Calculated properties

Q: What does RPBE//r2SCAN+rVV10 give for the reaction 1/2 H2(g) → H(surface) on germanium (111) surface, fully hydrogen-terminated with one H per top Ge atom, after adsorbing 4.8 H per nm² (1.25 nm² slab cell) (remark: r2SCAN+rVV10 missed its lab check on metals; a rebuilt layer, which a real surface needn't reach)?
A: The integral reaction energy at this coverage, averaged from zero coverage is 0.28 eV and the mean energy of reaction for raising the coverage from 3.2 per nm² to this value is 0.18 eV.

Task: estimate the HSE06//r2SCAN+rVV10 result for the reaction HF(g) → HF(surface, split or whole) on H-passivated 4H-SiC(000-1), one H on each outermost C, after 3.1 HF per nm² have been taken up (0.98 nm² slab cell) (remark: r2SCAN+rVV10 missed its lab check on metals; a rebuilt layer, which a real surface needn't reach; on the hexagonally stacked one of this polytype's two terraces).
Answer: integral reaction energy at this coverage, averaged from zero coverage -1.09 eV and mean energy of reaction for raising the coverage from 2.0 per nm² to this value -1.98 eV